First-principles data

RPBE//rev-vdW-DF2 predicts that cyclo[C(CHCH)CCCHCH]* + O* → cyclo[C(CHC)CCCHCH]* + OH* on Ru(10-15) has a ΔE‡ from the separately adsorbed reactants of 1.44 eV.

r²SCAN + SOC + Boltzmann transport predicts that D022 Ga3Hf (remark: the same calculation in r2SCAN missed its lab check) has an electron mean free path λ along a at 295 K, from the ρλ product and the phonon-limited resistivity of 13.0 nm, an EMFP at 295 K, ∥ c (ρλ product / phonon-limited resistivity) of 13.0 nm, a current-weighted electron MFP along a at 295 K of 13.7 nm and a current-weighted average electronic mean free path in the c direction at 295 K of 13.6 nm.

PBEsol on r²SCAN geometries gives vacancy-mediated migration of Mo in tungsten disilicide (No. 139) (on W's site, paired with a vacancy of W) (remark: not checked against measurements; a structure wasn't relaxed in its final electronic state; an upper bound; activation energies built on it missed their lab check) an activation energy for migration within the (001) plane of 7.01 eV, an Em (3D), upper bound of 9.84 eV and an E_saddle,max (solute hops) − E_min (solute–vacancy pair) of 6.85 eV.

LAK on r²SCAN geometries predicts that an In atom (neighbours O at 2.12, 2.12, 2.13, 2.21 and 2.21 Å; nearest metal In at 3.15 Å; 2.12 Å from the defect) at an O vacancy (charge +1; the missing O was bonded to 2 In and 1 Ga; nearest metals In at 1.8 Å, In at 2.1 Å, Ga at 2.6 Å, Ga at 3.2 Å and Ga at 3.4 Å) in a-InGaO (In:Ga = 2:1) (remark: a learned potential made the glass; this form is never the stable one in HSE06) has a l = 0 component of the spin population in the atom's PAW augmentation sphere of 0.013 electrons, a spin-up minus spin-down p occupancy of the atom's PAW sphere of 0.023 electrons and a d-orbital spin population in the atom's PAW sphere of 0.012 electrons.